First-principles data

IrAsSe [Pmn21, #31] | G0W0 with spin-orbit coupling | calculated band gap 1.0 eV
(010)-oriented YPdIn2 surface [Cmcm, #63] | DFT-r2SCAN | r2SCAN-calculated energy of nondissociative adsorption of CH4 -0.27 eV
Ga2Si2O7 [P-1, #2], without spin polarization | DFT-HSE06 | calculated band gap 5.8 eV
Ca2PbZrO6 [P-1, #2] | DFT-r2SCAN | shear modulus 54 GPa | E 142 GPa
Sc5O2N3 [Immm, #71] | DFT-r2SCAN | surface energy γ of the lowest-energy face in its most stable termination 1.38 J/m2
Sc3O [P63/mcm, #193] | DFT-r2SCAN | crystallographic density Dx 3.42 g/cm3 | decomposition energy ΔEd (compound minus competing phases) 32 meV/atom | cohesive energy Ec 5.31 eV/atom | D(EF) 0.78 per eV per atom
(110)-oriented Ta2O5 surface [C2/c, #15] | DFT-r2SCAN | surface energy 0.5 J/m2
TaFeRuAl [F-43m, #216] | DFT-r2SCAN | magnetic moment 0.0 μB per atom
(001)-oriented LiLaYTiO5Cl surface [P4/nmm, #129] | r2SCAN+rVV10 | VBM depth below vacuum 7.2 eV
Ba5TaMo4O9F21 [P1, #1] | derived from HSE06, and from the study of self-trapping (r2SCAN, with the carrier's self-interaction removed), with any spin-orbit correction | calculated band gap (including any spin-orbit correction) minus the self-trapped hole level depth 1.69 eV
KGd2H2S2 [I4/mmm, #139] | DFT-r2SCAN | ΔEf -1.4 eV/atom
xenotime-type ScAsO4 | DFT-r2SCAN | cell volume per atom 12 A^3/atom